DFT results

- a-SiO₂ (4.1 OH/nm²), reaction O-H* + HfCpCl3 → O-Hf(C5H5)Cl2* + HCl (HfCpCl3 = trichloro(cyclopentadienyl)hafnium) at a full inhibitor layer of acetic acid (bound by AcOH + OH* → C2H3O2* + H2O; 3.4 per nm²), 1.45 nm² cell, gas at 10 Pa: transition-state theory on r2SCAN+rVV10 (remark: not checked against measurements; an unconfirmed saddle; one patch of a glass that a learned potential made; the slab has a lower form; with estimated vibrations) log10 of the prefactor of the reaction from the adsorbed state in s⁻¹ (250 °C) 13.2, log10 of the rate constant of the reaction from the adsorbed state in s⁻¹ (250 °C) -1.1
- bare Ru(0001), reaction [C2H5S]* + Ru(EtCp)2 → EtCp* + [C2H5S]Ru(EtCp) (Ru(EtCp)2 = bis(ethylcyclopentadienyl)ruthenium) at a full inhibitor layer of ethanethiol (bound by EtSH → C2H5S* + ½ H2; 6.3 per nm²), less one molecule per cell,, 1.57 nm² cell, gas at 10 Pa: transition-state theory on r2SCAN+rVV10 (remark: not checked against measurements; from a constrained structure, not a true saddle; with estimated vibrations) log10 of the prefactor of the reaction from the adsorbed state in s⁻¹ (250 °C) 12.8, log10 of the rate constant of the reaction from the adsorbed state in s⁻¹ (250 °C) -35.5